formula & space group & system & method & result \\
\hline
GaAlVF6 & P312 & - & r2SCAN+U & rms atomic displacement of gallium per Cartesian direction at 0 K 0.064 Å; rms atomic displacement of aluminum per Cartesian direction at 0 K 0.050 Å; rms atomic displacement of vanadium per Cartesian direction at 0 K 0.047 Å; rms atomic displacement of fluorine per Cartesian direction at 0 K 0.067 Å \\
AuPdTaTi & P4mm & 197Au Mössbauer parameters & r²SCAN & nuclear quadrupole splitting of Au -2.16 mm/s; Au-site V$_{zz}$ -20.3 ×10²¹ V/m²; asymmetry parameter of the electric field gradient at Au 0.00 \\
PtCo$_2$Te$_6$ & P$\bar{3}$1m & - & r2SCAN+rVV10 & Pt-site V$_{zz}$ 5.18 ×10²¹ V/m²; asymmetry parameter of the electric field gradient at Pt 0.00 \\
AuIrNb$_2$ & P4/mmm & 197Au Mössbauer parameters & r²SCAN & nuclear quadrupole splitting of Au -2.42 mm/s; Au-site V$_{zz}$ -22.8 ×10²¹ V/m²; asymmetry parameter of the electric field gradient at Au 0.00 \\